Calculated properties

According to r2SCAN, an O atom (neighbours Ga at 1.83 Å (which has 4 O), In at 2.12 Å (5 O), In at 2.15 Å (5 O); 4.0 Å from the defect) at an O vacancy holding one H (charge +1; as H on metal; the missing O was bonded to 3 In; nearest metals In at 2.0 Å, In at 2.1 Å, In at 2.3 Å, Zn at 3.1 Å and In at 3.1 Å) in amorphous-phase InGaZnO4 (remark: not checked against measurements; a learned potential made the glass; without the cell's charged background, about 0.2 eV higher per unit of positive charge; with the core hole its sign may differ) has an initial-state O 1s binding-energy shift (relative to its element's mean in the defect-free film) of -0.20 eV and an initial-state O 1s binding-energy shift (relative to the same atom without the defect) of -0.39 eV.